| Crystal | Space group | Case | Method | DOS within ~0.4 eV of EF [states/eV per atom] |
|---|---|---|---|---|
| SrPtAl6 | P4/mmm | neutral vacant aluminum site (5-fold site), supercell of 32 atoms | HSE03+SOC | 0.289 |
| Zr3InB | Pm-3m | neutral vacant zirconium site, supercell of 35 atoms | BEEF-vdW | 0.614 |
| CrB-type YSi | Cmcm | As substituting for Si, 1 in 16 | hybrid DFT (HSE06) | 0.406 |
| Ta7Mo | P4/mmm | hafnium on the molybdenum site, 1-in-4 replacement | BEEF-vdW | 1.237 |